DFT results

Calculations on near-interface C interstitial in the nitrided SiO2/4H-SiC(11-20) stack (interface 2, site 0.9 Å inside 4H-SiC, bonding (1C, 2Si) at +2 and 4Si at -2) with HISS (remark: one site in one model; shallow levels aren't counted; the defect moves or rebonds away from this site) yield a stable charge with the Fermi level at the VBM of 4H-SiC of 1 e and a stable charge with the Fermi level at the CBM of 4H-SiC of -2 e.